Crystal	Symmetry	Method	avg. Fermi velocity vF [10⁵ m/s]	Free-carrier plasma energy averaged over all directions [eV]	Product of resistivity and electron mean free path, averaged over directions [10⁻¹⁶ Ω m²]
Ba3La	Pm-3m	DFT (PBEsol)	3.379	3.529	16.13